formula & space group & theory & remark & CrFe$_2$Si–MoFe$_2$Si mixing energy (Fm$\bar{3}$m endmembers as reference) [meV per atom] \\
\hline
CrMo$_2$Fe$_6$Si$_3$ & Immm & optPBE-vdW & doubtful: it includes the strain energy of another functional's geometry & 2.118 \\
Cr2MoFe6Si3 & Immm & optPBE-vdW & doubtful: it includes the strain energy of another functional's geometry & 2.863 \\